First-principles data

Within r²SCAN+rVV10, the etch step *PH + HCl(g) → Cl (on 1 Ga) + *PH-H (HCl splitting its H-Cl bond; once the site has reacted with 1 HCl) on bare GaP(110) (1.25 nm² cell) is found to have a Bader charge of the reacting Ga atom at the transition state of 1.01 e, a Bader charge of the reacting P atom at the transition state of -0.06 e, a Bader charge of the reacting Cl atom at the transition state of -0.48 e and a Bader charge of the reacting H atom at the transition state of 0.19 e.

The reaction C3H8(g) → CH(CH3)2* + H* (dissociative adsorption; CH(CH3)2 goes to the Ga atom and H to the N atom) at two top atoms that face each other across a trough (bare Ga and bare N) on GaN(10-10) clean surface (1.32 nm² cell) was studied in r²SCAN+rVV10, where its Bader charge of the reacting Ga atom at the transition state equals 1.62 e, its Bader charge of the reacting N atom at the transition state equals -1.56 e, its Bader charge of the reacting C atom at the transition state equals -0.39 e and its Bader charge of the reacting H atom at the transition state equals 0.37 e.